Pt₃Mo in I4/mmm
functional: SCAN+rVV10
density of states within about 0.2 eV of the Fermi level: 0.678 states/eV per atom
mean Fermi velocity: 4.837 10⁵ m/s

Co₂RbP₂ in I4/mmm, on the lattice of CsCo2P2
functional: PBEsol+SOC
density of states within about 0.2 eV of the Fermi level: 0.490 states/eV per atom

cobalt digermanide in C2/m
functional: LAK
density of states within about 0.2 eV of the Fermi level: 0.441 states/eV per atom

RhTaTi₂ in P4/mmm
functional: r2SCAN
density of states within about 0.2 eV of the Fermi level: 0.846 states/eV per atom
mean Fermi velocity: 3.587 10⁵ m/s
Drude plasma energy (mean over directions): 4.676 eV
Drude plasma energy (in the basal plane): 5.308 eV
Drude plasma energy (along c): 3.039 eV
resistivity times mean free path, ρλ (mean over directions): 9.648 10⁻¹⁶ Ω m²

TaZnF₆ in P312
functional: r2SCAN+rVV10
remark: doubtful: a missing or small moment may come from starting with too little spin, or none
density of states within about 0.2 eV of the Fermi level: 1.304 states/eV per atom

AuNa₂F in R3̄m
functional: HSE06
density of states within about 0.2 eV of the Fermi level: 0.142 states/eV per atom

AlRu₄Ti₃ in Pmmm
functional: r2SCAN
density of states within about 0.2 eV of the Fermi level: 0.347 states/eV per atom

RhPt₃ in P6̄m2
functional: WC
density of states within about 0.2 eV of the Fermi level: 1.880 states/eV per atom
mean Fermi velocity: 2.947 10⁵ m/s

TiPd2 in I4/mmm, -3% uniaxial strain along [001]
functional: HSE06
density of states within about 0.2 eV of the Fermi level: 0.475 states/eV per atom
mean Fermi velocity: 3.878 10⁵ m/s
energy relative to the unstrained cell: 5.948 meV/atom
uniaxial stress, positive in tension: -4.234 GPa

SnHgAu₂Te₄ in I4̄2m
functional: TPSS
density of states within about 0.2 eV of the Fermi level: 0.129 states/eV per atom

AgRu₃Ti₄ in Pmmm
functional: HSE06
density of states within about 0.2 eV of the Fermi level: 0.501 states/eV per atom

Sn3Ge2C in I-4m2
functional: optB88-vdW
density of states within about 0.2 eV of the Fermi level: 0.125 states/eV per atom

Ru₂Ti in Fd3̄m, on the lattice of TiCo2
functional: TPSS
density of states within about 0.2 eV of the Fermi level: 0.960 states/eV per atom

Lu5Co4Cu in P4/mmm
functional: AM05+SOC
density of states within about 0.2 eV of the Fermi level: 0.678 states/eV per atom
largest spin moment on one atom: 0.562 μB
largest orbital moment on one atom, in size: 0.048 μB

InAg₂ in Fd3̄m
functional: r2SCAN
density of states within about 0.2 eV of the Fermi level: 0.328 states/eV per atom

AgPdMg₄ in P4/mmm
functional: LDA
density of states within about 0.2 eV of the Fermi level: 0.340 states/eV per atom

NbTaGe in Fmmm
functional: HSE06
density of states within about 0.2 eV of the Fermi level: 0.472 states/eV per atom

MoHfS₃Te in P3m1, -0.8% biaxial strain in the (0001) plane
functional: HSE06
density of states within about 0.2 eV of the Fermi level: 0.220 states/eV per atom

SnNi in P6₃/mmc
functional: HSEsol
density of states within about 0.2 eV of the Fermi level: 0.378 states/eV per atom
mean Fermi velocity: 9.714 10⁵ m/s

vanadium(IV) selenide in P6₃mc
functional: PBEsol
density of states within about 0.2 eV of the Fermi level: 0.486 states/eV per atom
spin polarisation near the Fermi level: 1.46 %
largest spin moment on one atom: 1.069 μB

FeGa2Se4 in I-4
functional: PBEsol
density of states within about 0.2 eV of the Fermi level: 0.512 states/eV per atom
spin polarisation near the Fermi level: -99.46 %
largest spin moment on one atom: 3.166 μB

OsLuH₆ in R3̄m
functional: r2SCAN
density of states within about 0.2 eV of the Fermi level: 0.112 states/eV per atom
spin polarisation near the Fermi level: -62.89 %

CuAuYSi₂ in I4̄m2
functional: LDA
density of states within about 0.2 eV of the Fermi level: 0.205 states/eV per atom

Pt₅TiP in P4/mmm, +2.25% shear strain between [110] and [001]
functional: r2SCAN+rVV10
density of states within about 0.2 eV of the Fermi level: 0.561 states/eV per atom
energy relative to the unstrained cell: 1.497 meV/atom
shear stress: 1.413 GPa